Simulation summary

- amorphous HfO2 with 6.7 OH per nm², N atom (bonded to 2 C and Mo; accepting an H bond from O) of intact adsorbed Mo(NMe2)4, coverage 0.84 per nm²: PBEsol ΔSCF on r²SCAN+rVV10 geometries (remark: not checked against measurements; one small patch, and a learned potential made the glass; a lower magnetic state wasn't used; at best metastable, as a reacted form is lower) N 1s core-level shift (CLS) vs. N bonded to 2 C and Mo in gas-phase Mo(NMe2)4 -0.88 eV